First-principles data

A Zn atom (bonded to 4 O; 3.22 Å from the defect) at an O vacancy holding one H (charge +1; as H on metal; the missing O was bonded to 2 In and 1 Ga; nearest metals Ga at 2.0 Å, In at 2.1 Å, In at 2.7 Å, Ga at 3.0 Å and Zn at 3.3 Å) in underdense amorphous InGaZnO4 of density 5.53 g/cm³ was studied in r2SCAN (remark: not checked against measurements; a learned potential made the glass; without the cell's charged background, about 0.2 eV higher per unit of positive charge; with the core hole its sign may differ), where its initial-state Zn 1s core-level binding energy shift relative to the Zn average in the defect-free film equals 0.11 eV and its change in the atom's initial-state Zn 1s binding energy on introducing the defect equals 0.09 eV.